DFT results

P–As pair (neutral atoms, isolated), lowest state found, E(AB) − E(A) − E(B); scalar-relativistic LDA (remark: not checked against measurements); pair potential V(r) at r = 0.2 Å 9336.9 eV; pair potential V(r) at r = 0.25 Å 5811.6 eV; pair potential V(r) at r = 0.3 Å 3760.9 eV; pair potential V(r) at r = 0.35 Å 2542.0 eV; pair potential V(r) at r = 0.4 Å 1792.9 eV; pair potential V(r) at r = 0.45 Å 1313.3 eV